DFT results

r2SCAN+rVV10 run on ZrO2:Ce (Pca2₁, Ce on 6.25% of cation sites), (001) film at +2% biaxial strain, one quasi-random Zr30Ce2O64 cell finished: mean displacement of the anions along the polar axis from the cubic fluorite positions = 0.253 Å
r2SCAN+rVV10 run on Pca2₁ HfO2 with 6.25% Mg on cation sites, compensated by vacancies on 3.12% of O sites, (111) film at 0% biaxial strain, one quasi-random Hf30Mg2O62 cell finished: mean displacement of the anions along the polar axis from the cubic fluorite positions = 0.249 Å
r2SCAN+rVV10 run on polar orthorhombic (Pca21) Hf0.5Zr0.5O2 with Sr on 6.25% of the cation sites and compensating vacancies on 3.12% of the O sites, (111) film at +2% biaxial strain, one quasi-random Hf15Zr15Sr2O62 cell finished: mean displacement of the anions along the polar axis from the cubic fluorite positions = 0.250 Å, mean in-plane stress (tensile positive) = 5.6 GPa